{"formula": "SiMe3(OMe) adsorbed on amorphous Si2N2O with 1.7 NH2, 3.4 OH and 3.4 NH per nm²", "case": "coverage 0.85 per nm², intact", "xc": "r²SCAN+rVV10", "remark": "one small patch, and a learned potential made the glass; the surface is metastable, as it has a lower form", "shortest O-H···O hydrogen bond length, from surface H to acceptor O [Å]": 1.85, "largest Δr(Si–O) upon adsorption [Å]": 0.025, "largest Δr(C–O) upon adsorption [Å]": 0.017}
{"formula": "HCl on an a-SiO2 slab with a surface density of 4.1 F per nm²", "case": "coverage 0.69 per nm², intact", "xc": "r²SCAN+rVV10", "remark": "one small patch, and a learned potential made the glass; the surface is metastable, as it has a lower form", "shortest donor-H-to-acceptor distance in Cl-H···F hydrogen bonds from the adsorbate [Å]": 2.16, "largest Δr(Cl–H) upon adsorption [Å]": 0.006}